Simulation summary

compound	space group	functional	D(E) averaged from about 0.2 eV below to about 0.2 eV above EF [states/eV per atom]
cubic BaCd4La	F-43m, no. 216	PBE	0.692